Calculated properties

Formula	Space group	Method	Incompressibility [GPa]
Li16Mn7VTe8O48	R3, No. 146	r²SCAN+U	156